{"compound": "In2TeO5", "space_group": "P-1", "method": "r2SCAN+rVV10", "formation energy from the elements [eV atom⁻¹]": -1.55}
{"compound": "Rb2BaSnTe4", "space_group": "P21212", "system": "temperature: 300", "method": "Boltzmann equation in r2SCAN+rVV10", "mean phonon thermal conductivity κph at 300 K calculated using r2SCAN with van der Waals corrections [W m-1 K-1]": 0.49, "lattice thermal conductivity along the least conductive direction at 300 K (BTE, r2SCAN) [W m-1 K-1]": 0.33, "max/min LTC anisotropy at 300 K (DFT-r2SCAN + BTE)": 1.92, "r2SCAN Boltzmann-equation mean phonon linewidth relative to frequency at 300 K [%]": 3.28, "ratio of coherence conductivity κc to total lattice thermal conductivity κL at 300 K (BTE with the r2SCAN functional) [%]": 23.30}
{"compound": "Cs3GaO3", "space_group": "P21/c", "system": "temperature: 300", "method": "Boltzmann equation in PET-MAD, on a structure that the potential relaxed and DFT didn't", "mean lattice thermal conductivity κL at 300 K (BTE, machine learning potential) [W m-1 K-1]": 0.54, "maximum directional lattice thermal conductivity κ_lat at T = 300 K (BTE with MLIP force constants) [W m-1 K-1]": 0.64, "Boltzmann-transport lattice thermal conductivity κl along the poorest-conducting direction at 300 K from a machine-learned force field [W m-1 K-1]": 0.48, "highest-to-lowest directional ratio of lattice thermal conductivity κl at 300 K obtained by solving the BTE with a machine learning potential (MLP)": 1.33, "mean lattice contribution to the thermal conductivity at 300 K with all elements monoisotopic (Boltzmann equation, machine-learnt potential) [W m-1 K-1]": 0.54, "MLIP-BTE average phonon linewidth normalized by frequency at 300 K [%]": 5.45}
{"compound": "Ba3Nb3O6(BO3)2", "space_group": "P-62m", "method": "r2SCAN", "G-modulus [GPa]": 45, "Young's modulus of elasticity [GPa]": 121}
{"compound": "ZrMo2O8", "space_group": "C2/m", "method": "r2SCAN+rVV10", "remark": "relaxed again to a c axis 8% shorter than its try's", "static k value": 17.1}
{"compound": "Mg12Se2S21", "space_group": "P3", "method": "PBEsol", "G-modulus [GPa]": 35, "Young's modulus of elasticity [GPa]": 88}
{"compound": "Sc2SeS", "space_group": "R3m", "method": "r2SCAN", "photon-energy span of the hyperbolic band [eV]": 0.00, "CIELAB chroma": 30, "perceptual lightness L*": 71, "red–green coordinate a*": 6, "color coordinate b*": 29, "flat-surface solar absorptance [%]": 49}
{"compound": "TbOs4B4", "space_group": "P42/n", "method": "r2SCAN+rVV10", "cell volume per atom [Å3/atom]": 12.5}